DFT results

crystal & case & functional & remark & result \\
\hline
a-In–Ga–Zn–O with cation ratio In:Ga:Zn = 2:1:1 & 18 Zn atoms, undefected host, quenched structure no. 8 & r2SCAN & not checked against measurements; a learned potential made the glass & mean initial-state Zn 1s binding-energy shift (of the 14 bonded to 4 O, relative to the mean of all) 0.11 eV; mean initial-state Zn 1s binding-energy shift (of the 3 bonded to 5 O, relative to the mean of all) -0.36 eV \\
amorphous In-Ga-Zn oxide (In:Ga:Zn = 4:1:1) & 12 Zn atoms, defect-free, quenched sample 6 & r2SCAN & not checked against measurements; a learned potential made the glass & mean initial-state Zn 1s binding-energy shift (of the 9 bonded to 4 O, relative to the mean of all) 0.05 eV; mean initial-state Zn 1s binding-energy shift (of the 3 bonded to 5 O, relative to the mean of all) -0.15 eV \\